Calculated properties

With PBEsol on HSE06 geometries, we obtain for interstitial Zr in diamond cubic Si (Fd-3m) (charge +2, spin 1, about C3v symmetry, nucleus: Si with 4 Si at 2.35 to 2.36 Å, 4.54 Å from the atom with the most spin, mean of 6 alike) a Voronoi spin population of the atom of 0.009 electrons.